First-principles data

crystal, symmetry, case, theory, mean distance from Si to 4 O neighbours (for the defect's Si) [Å]
wurtzite ZnO, P63mc, "Cu on Zn's site next to Si on Zn's site, charge +1, C1 symmetry", PBEsol at r²SCAN's lattice, 1.671